crystal & functional & result \\
\hline
one Al atom filling a monovacancy 4.0 Å beneath the Rh(110) surface & rev-vdW-DF2 & h_Al above the clean-surface top atomic plane -3.91 Å; deviation of the aluminum atom from the regular lattice position 0.04 Å; shortest Al–Rh distance 2.66 Å; q$_{Bader}$(Al) 1.98 e; maximal displacement magnitude among host atoms 0.04 Å \\
substitutional Al at the Mo site 5.0 Å below the Si-terminated (112) surface of tetragonal MoSi$_2$ & rev-vdW-DF2 & h_Al above the clean-surface top atomic plane -4.98 Å; deviation of the aluminum atom from the regular lattice position 0.06 Å; shortest Al–Si distance 2.66 Å; shortest Al–Mo distance 3.14 Å; q$_{Bader}$(Al) 1.66 e; maximal displacement magnitude among host atoms 0.24 Å \\
Al_Si in Ti$_5$Si$_3$(0001) (Si/Ti-terminated, site depth 5.1 Å) & rev-vdW-DF2 & h_Al above the clean-surface top atomic plane -5.10 Å; deviation of the aluminum atom from the regular lattice position 0.04 Å; shortest Al–Ti distance 2.61 Å; shortest Al–Si distance 2.90 Å; q$_{Bader}$(Al) -0.92 e; maximal displacement magnitude among host atoms 0.08 Å \\
Ru(10$\bar{1}$0) with one top-layer Ru atom replaced by Al & rev-vdW-DF2 & h_Al above the clean-surface top atomic plane 0.08 Å; deviation of the aluminum atom from the regular lattice position 0.08 Å; shortest Al–Ru distance 2.63 Å; q$_{Bader}$(Al) 1.40 e; maximal displacement magnitude among host atoms 0.06 Å \\
Al substituting for one Nb atom at a depth of 4.1 Å in Si-terminated NbSi$_2$(10$\bar{1}$2) & rev-vdW-DF2 & h_Al above the clean-surface top atomic plane -4.06 Å; deviation of the aluminum atom from the regular lattice position 0.13 Å; shortest Al–Si distance 2.63 Å; shortest Al–Nb distance 3.00 Å; q$_{Bader}$(Al) 1.49 e; maximal displacement magnitude among host atoms 0.14 Å \\
one Al atom filling a monovacancy 5.2 Å beneath the Mo(111) surface & rev-vdW-DF2 & h_Al above the clean-surface top atomic plane -5.14 Å; deviation of the aluminum atom from the regular lattice position 0.05 Å; shortest Al–Mo distance 2.69 Å; q$_{Bader}$(Al) 0.95 e; maximal displacement magnitude among host atoms 0.04 Å \\